Computed values

HISS+SOC predicts that the AuS2Tl (100) surface [P4/mbm, tetragonal] (film 11.1 angstroms in thickness) has a calculated electronic band gap of 1.1 eV.

BLYP predicts that the neutral point defect V_W (11-fold site) in BW3 [Cmcm, orthorhombic] (24-atom supercell) has a mean density of states in a window of roughly ±0.4 eV centred on EF of 0.553 states/eV per atom.

optB86b-vdW predicts that the Ir3Ru (11-20) surface [R-3m, rhombohedral] (film 8.1 angstroms in thickness) has a mean density of states in a window of roughly ±0.2 eV centred on EF of 1.282 states/eV per atom.

HSE06 gives the point defect Pb_In in Al2GaInO6 [R3m, rhombohedral] (1/4 substitution) (remark: doubtful: it includes the strain energy of another functional's geometry) a substitution energy E_sub of 3.7 eV.

DSH gives Ba2S3Sr [P-3m1, trigonal] a calculated largest energy gap near the Fermi level of 4.046 eV and a calculated energy gap between occupied and unoccupied states of 4.046 eV.

DD-r²SCANH gives cinnabar-type mercury oxide a calculated largest energy gap near the Fermi level of 2.780 eV and a calculated energy gap between occupied and unoccupied states of 2.780 eV. Measurements on HgO (Pnma) find a band gap of 2.15 eV (300 K).

HSE06 predicts that the point defect Cl_Te (site 2 of 7) in ordered WS0.25Te1.75 [Cm, monoclinic] (1/14 substitution) has a calculated largest energy gap near the Fermi level of 0.304 eV and a calculated energy gap between occupied and unoccupied states of 0.000 eV.

PBEsol+DMFT predicts that CoIr2 [C2/m, monoclinic] has a max. long-lived d moment (PM state) of 0.678 μ_B, a maximum equal-time d-shell moment of 1.623 μ_B and a QP mass enhancement of 1.623.